First-principles data

the reaction Hf(NH3)I4* → Hf(NH2)I4* + H* on Hf/N-terminated HfN(100) | harmonic transition-state theory on RPBE//rev-vdW-DF2 (remark: a much lower path may exist) | log10 of the forward rate constant in s⁻¹ at 200 °C -4.6 | log10 of the forward rate constant in s⁻¹ at 300 °C -1.7 | log10 of the forward rate constant in s⁻¹ at 400 °C 0.4 | log10 of the backward rate constant in site⁻¹ s⁻¹ at 300 °C and unit coverages -8.0
reaction Al(N(CH3)2)(dmap)* → Al(dmap)* + N(CH3)2* on Al/Cu-terminated η2-CuAl(001) (axes b < c < a), dmap: 1-dimethylamino-2-propoxide | harmonic transition-state theory on RPBE//rev-vdW-DF2 | log10 of the forward rate constant in s⁻¹ at 200 °C 4.0 | log10 of the forward rate constant in s⁻¹ at 300 °C 5.7 | log10 of the forward rate constant in s⁻¹ at 400 °C 7.0 | log10 of the backward rate constant in site⁻¹ s⁻¹ at 300 °C and unit coverages 6.1
the reaction Rh(acac)(cod)* → Rh(cod)* + acac* on Rh(211) precovered with 7.9 NH per nm², 1.78 nm² cell, acac: acetylacetonate, cod: 1,5-cyclooctadiene | harmonic transition-state theory on RPBE//rev-vdW-DF2 (remark: may be too fast, as any rise to the separated fragments isn't counted; the reactant is unbound in this method, so this means little) | log10 of the forward rate constant in s⁻¹ at 200 °C -1.0 | log10 of the forward rate constant in s⁻¹ at 300 °C 1.5 | log10 of the forward rate constant in s⁻¹ at 400 °C 3.2
the reaction IrF6* → IrF5* + F* on Ir(100) | harmonic transition-state theory on RPBE//rev-vdW-DF2 | log10 of the forward rate constant in s⁻¹ at 200 °C 12.5 | log10 of the forward rate constant in s⁻¹ at 300 °C 12.5 | log10 of the forward rate constant in s⁻¹ at 400 °C 12.6 | log10 of the backward rate constant in site⁻¹ s⁻¹ at 300 °C and unit coverages 1.6 | log10 of the reaction probability per incident gas molecule at 300 °C 0.0
dissociation step cyclo[CH<sub>2</sub>CH<sub>2</sub>CHCHCH]_ads → CpH_ads + H_ads on the Ni<sub>2</sub>Al<sub>3</sub>(10-11) slab terminated by Al | harmonic transition-state theory on rev-vdW-DF2 (remark: this method missed its lab check on barriers) | log10 of the forward rate constant in s⁻¹ at 200 °C 2.7 | log10 of the forward rate constant in s⁻¹ at 300 °C 4.5 | log10 of the forward rate constant in s⁻¹ at 400 °C 5.9 | log10 of the backward rate constant in site⁻¹ s⁻¹ at 300 °C and unit coverages 3.3
the reaction Co(acac)3* → Co(CH3C(O)CHC(CH2)O)(acac)2* + H* on Co/Si-terminated CoSi(100) precovered with 14.1 Si per nm², 1.56 nm² cell, acac: acetylacetonate | harmonic transition-state theory on RPBE//rev-vdW-DF2 (remark: the surface itself rearranges; may be too fast, as any rise to the separated fragments isn't counted; the reactant is unbound in this method, so this means little) | log10 of the forward rate constant in s⁻¹ at 200 °C 7.9 | log10 of the forward rate constant in s⁻¹ at 300 °C 9.0 | log10 of the forward rate constant in s⁻¹ at 400 °C 9.8
reaction Ru(acac)3* → Ru(CH<sub>3</sub>C(O)CHC(CH<sub>2</sub>)O)(acac)2* + H* on Ru(10-15) precovered with 10.6 B per nm², 1.69 nm² cell, acac: acetylacetonate | harmonic transition-state theory on RPBE//rev-vdW-DF2 (remark: the surface itself rearranges; the program warned about an electronic state; the search may have missed a lower arrangement of the layer; may be too fast, as any rise to the separated fragments isn't counted) | log10 of the forward rate constant in s⁻¹ at 200 °C 10.0 | log10 of the forward rate constant in s⁻¹ at 300 °C 10.5 | log10 of the forward rate constant in s⁻¹ at 400 °C 10.9
reaction SiH2I2* → SiH2I* + I* on Si-terminated IrSi(011) (axes b < a < c) precovered with 2.5 CH2CHCH2 per nm², 1.57 nm² cell | harmonic transition-state theory on optB88-vdW//rev-vdW-DF2 (remark: the same calculation in rev-vdW-DF2 missed its lab check on clean surfaces' barriers; it may split as it lands; the saddle is mainly another motion than the bond's breaking) | log10 of the forward rate constant in s⁻¹ at 200 °C 4.6 | log10 of the forward rate constant in s⁻¹ at 300 °C 6.0 | log10 of the forward rate constant in s⁻¹ at 400 °C 6.9
reaction Pt(CO)* → Pt* + CO* on Si-terminated PtSi(011) (axes b < a < c) precovered with 5.1 Cl per nm², 1.58 nm² cell | harmonic transition-state theory on optB88-vdW//rev-vdW-DF2 (remark: the same calculation in rev-vdW-DF2 missed its lab check on clean surfaces' barriers; the surface itself rearranges) | log10 of the forward rate constant in s⁻¹ at 200 °C -2.8 | log10 of the forward rate constant in s⁻¹ at 300 °C -0.2 | log10 of the forward rate constant in s⁻¹ at 400 °C 1.6 | log10 of the backward rate constant in site⁻¹ s⁻¹ at 300 °C and unit coverages 12.4
CH<sub>3</sub>C(CH<sub>2</sub>)N* dissociation to CH<sub>3</sub>CN* and CH<sub>2</sub>* on Si-precovered, Si-terminated CoSi<sub>2</sub>(111) (16.1 added atoms/nm²), 1.12 nm² cell | harmonic transition-state theory on rev-vdW-DF2 (remark: this method missed its lab check on clean surfaces' barriers) | log10 of the forward rate constant in s⁻¹ at 200 °C -6.1 | log10 of the forward rate constant in s⁻¹ at 300 °C -2.7 | log10 of the forward rate constant in s⁻¹ at 400 °C -0.4 | log10 of the backward rate constant in site⁻¹ s⁻¹ at 300 °C and unit coverages 8.6
reaction TiCl<sub>4</sub>* + H* → TiCl<sub>3</sub>* + HCl* on Al-terminated Al<sub>3</sub>Ti(110) precovered with 17.1 H per nm², 1.4 nm² cell | harmonic transition-state theory on optB88-vdW//rev-vdW-DF2 (remark: the same calculation in rev-vdW-DF2 missed its lab check on clean surfaces' barriers; an adsorbed state may be short-lived; the barrier may be far too high, as the path may not begin at the reactant's lowest pose; the surface itself rearranges; the layer rearranges into a higher form than its reference, and a lower one may exist; the search may have missed a lower arrangement of the layer; may be too fast, as any rise to the separated fragments isn't counted) | log10 of the site-normalized forward rate constant in s⁻¹ at unit coverages, 200 °C -13.0 | log10 of the site-normalized forward rate constant in s⁻¹ at unit coverages, 300 °C -8.4 | log10 of the site-normalized forward rate constant in s⁻¹ at unit coverages, 400 °C -5.2
reaction C2H2* → 2 CH* on Al/Cu-terminated θ-CuAl2(101) | harmonic transition-state theory on optB88-vdW//rev-vdW-DF2 (remark: the same calculation in rev-vdW-DF2 missed its lab check on barriers; the saddle has no imaginary mode on a rigid slab) | log10 of the forward rate constant in s⁻¹ at 200 °C -3.5 | log10 of the forward rate constant in s⁻¹ at 300 °C -0.6 | log10 of the forward rate constant in s⁻¹ at 400 °C 1.5 | log10 of the backward rate constant in site⁻¹ s⁻¹ at 300 °C and unit coverages 5.4 | log10 of the reaction probability per incident gas molecule at 300 °C -0.5